{"formula": "chlorine at a Σ19 [1-10](116) symmetrical tilt grain boundary in body-centered cubic molybdenum", "case": "interstitial solute, areal density 3.27 nm⁻²", "xc": "PBEsol + Landauer transport", "remark": "the same calculation in r2SCAN missed its lab check on pure metals' clean boundaries; the solute changed the boundary's structure; may not be converged", "specific resistance added to the clean boundary's [fΩ m²]": 0.444, "specific resistance [fΩ m²]": 1.26, "mean electron reflection probability [%]": 61.7, "Landauer conductance per area [×10¹⁵ S/m²]": 0.4882}
{"formula": "silicon substituted for nickel at the (111) twin boundary in MnP-structured NiSi", "case": "solute concentration per unit boundary area: 0.88 nm⁻²", "xc": "r²SCAN + Landauer transport", "remark": "this method missed its lab check on pure metals' clean boundaries; may not be converged", "specific resistance added to the clean boundary's [fΩ m²]": -0.040, "specific resistance [fΩ m²]": 1.52, "mean electron reflection probability [%]": 48.2, "Landauer conductance per area [×10¹⁵ S/m²]": 0.3173}
{"formula": "fcc Cu Σ5 (310)[001] symmetric tilt grain boundary with H segregant", "case": "interstitial solute, areal density 2.47 nm⁻²", "xc": "LAK + Landauer transport", "remark": "the same calculation in r2SCAN missed its lab check on pure metals' clean boundaries; may not be converged", "specific resistance added to the clean boundary's [fΩ m²]": 0.059, "specific resistance [fΩ m²]": 0.216, "mean electron reflection probability [%]": 19.8, "Landauer conductance per area [×10¹⁵ S/m²]": 0.9151}
{"formula": "Ni at the [1-10]-tilt Σ11 (113) symmetric grain boundary in fcc Rh", "case": "replacing Rh, 8.35 solute atoms per nm²", "xc": "r²SCAN + Landauer transport", "remark": "this method missed its lab check on pure metals' clean boundaries; what a magnetic solute adds depends strongly on the functional; the functionals differ on the solute's moment; may not be converged", "specific resistance added to the clean boundary's [fΩ m²]": 0.141, "specific resistance [fΩ m²]": 0.335, "mean electron reflection probability [%]": 44.2, "Landauer conductance per area [×10¹⁵ S/m²]": 1.317}
{"formula": "Cl at the (10-11)[1-210] symmetric tilt grain boundary in hcp Ru", "case": "substituting for Ru, 2.53 solute atoms per nm²", "xc": "r²SCAN + Landauer transport", "remark": "this method missed its lab check on pure metals' clean boundaries; may not be converged", "specific resistance added to the clean boundary's [fΩ m²]": 0.279, "specific resistance [fΩ m²]": 0.563, "mean electron reflection probability [%]": 47.8, "Landauer conductance per area [×10¹⁵ S/m²]": 0.8484}
{"formula": "Ag at the Σ11 (113)[1-10] symmetric tilt grain boundary in fcc Ir", "case": "substituting for Ir, 1.17 solute atoms per nm²", "xc": "PBEsol + Landauer transport", "remark": "the same calculation in r2SCAN missed its lab check on pure metals' clean boundaries; may not be converged", "specific resistance added to the clean boundary's [fΩ m²]": 0.065, "specific resistance [fΩ m²]": 0.344, "mean electron reflection probability [%]": 41.4, "Landauer conductance per area [×10¹⁵ S/m²]": 1.203}
{"formula": "interstitial H at the Σ3 (112)[1-10] symmetric tilt grain boundary in CsCl-type RuAl", "case": "2.29 solute atoms per nm²", "xc": "LAK + Landauer transport", "remark": "the same calculation in r2SCAN missed its lab check on pure metals' clean boundaries", "specific resistance added to the clean boundary's [fΩ m²]": -0.039, "specific resistance [fΩ m²]": 0.658, "mean electron reflection probability [%]": 47.3, "Landauer conductance per area [×10¹⁵ S/m²]": 0.7186}
{"formula": "Cl-for-Ti substitution at the (011) twin boundary of C54-TiSi2", "case": "solute coverage 0.88 nm⁻², axes a < b < c", "xc": "PBEsol + Landauer transport", "remark": "the same calculation in r2SCAN missed its lab check on pure metals' clean boundaries; may not be converged", "specific resistance added to the clean boundary's [fΩ m²]": 0.487, "specific resistance [fΩ m²]": 1.27, "mean electron reflection probability [%]": 43.7, "Landauer conductance per area [×10¹⁵ S/m²]": 0.3443}
{"formula": "interstitial B solute at the θ-CuAl2 symmetric tilt grain boundary with boundary plane (112) and tilt axis [1-10]", "case": "solute concentration per unit boundary area: 1.21 nm⁻²", "xc": "r²SCAN + Landauer transport", "remark": "this method missed its lab check on pure metals' clean boundaries; may include another fault beside the boundary; a lower structure may exist; the solute hardly binds there; the solute's site lies off the boundary plane; may not be converged", "specific resistance added to the clean boundary's [fΩ m²]": 0.157, "specific resistance [fΩ m²]": 0.745, "mean electron reflection probability [%]": 42.6, "Landauer conductance per area [×10¹⁵ S/m²]": 0.5712}
{"formula": "Sn substituting for Ni at the Σ3 (112)[1-10] symmetric tilt grain boundary in CsCl-type NiAl", "case": "4.98 solute atoms per nm²", "xc": "PBEsol + Landauer transport", "remark": "the same calculation in r2SCAN missed its lab check on pure metals' clean boundaries; the solute changed the boundary's structure; may not be converged", "specific resistance added to the clean boundary's [fΩ m²]": 0.391, "specific resistance [fΩ m²]": 0.672, "mean electron reflection probability [%]": 41.4, "Landauer conductance per area [×10¹⁵ S/m²]": 0.6160}